Computed values

According to DD-RSH-CAM with spin-orbit coupling, melilite-type ZnCa2Si2O7 has a calculated band gap of 8.17 eV. According to r2SCAN+rVV10, monoclinic NbTi4Bi7O21 (C2) has a net magnetic moment μ of 0.00 μ_B/atom. At the anisotropic Eliashberg theory in r2SCAN level, orthorhombic Ga4NiDy (Cmcm) shows a Tc (anisotropic Eliashberg, r2SCAN, any SOC correction included) of 0.4 K. At the r2SCAN+rVV10 level, a (100)-oriented orthorhombic magnesium germanium nitride surface shows an ionisation energy of 5.01 eV. At the r2SCAN meta-GGA level, tetragonal FeLiP (P4/nmm) shows a V/N of 13.1 Å3/atom. At the r2SCAN's bands fitted to HSE06's (with spin-orbit coupling) level, YInO3 (P63cm) shows an input bandgap (HSE06+SOC) of 3.56 eV. At the HSE06+D3 level, tetragonal Al2GeSe (I-42d) shows a V/N of 22.9 Å3/atom. According to isotropic Eliashberg theory in r2SCAN, Zr2CN (R-3m) has a superconducting critical temperature Tc (isotropic Migdal–Eliashberg, r2SCAN, with any spin–orbit coupling correction) of 2.4 K. At the Meep, on r2SCAN with the gap of HSE06 level, orthorhombic SnS2 (stannic sulfide) (Fdd2) shows a metalens zone efficiency at 633 nm of 47.8 %. At the Boltzmann transport at a constant relaxation time (r2SCAN's bands fitted to HSE06's, with spin-orbit coupling) level, rhombohedral Bi4Te3Se3 (R3m) (temperature: 600, bands: hse06) shows an undoped Seebeck coefficient at 600 K of 142 uV/K. At the r2SCAN meta-GGA level, a (011)-oriented orthorhombic V4SiN3 surface (Cmcm) shows a surface energy γ of 1.54 J/m^2. According to HSE06 hybrid DFT, monoclinic ZnCu2SiTeS3 (Cm) has a net magnetic moment μ of 0.00 μ_B/atom.